First-principles data

* HfO2 (Pca21): DFT-PBE energy difference ΔE with respect to the fluorite structure -57.09 meV/atom